DFT results

Sn5CdTe6 (C2/m), +2% uniaxial strain along [010]
functional: PBEsol
E_strained − E_unstrained: 1.667 meV/atom
stress along the uniaxial loading direction (positive for tension): 0.923 GPa

antiperovskite Ba3SnO (Pm-3m), +3% biaxial strain in the (001) plane, other dimensions held
functional: BLYP
E_strained − E_unstrained: 13.51 meV/atom
mean in-plane stress (negative in compression): 2.022 GPa

rhombohedral bismuth, +1.5% uniaxial strain along [11-20]
functional: PET-OMat-S (machine-learned potential)
E_strained − E_unstrained: 1.131 meV/atom
stress along the uniaxial loading direction (positive for tension): 0.663 GPa

MgPbSSe (P-6m2), -0.8% biaxial strain in the (0001) plane
functional: LDA
E_strained − E_unstrained: 1.149 meV/atom
mean in-plane stress (negative in compression): -0.913 GPa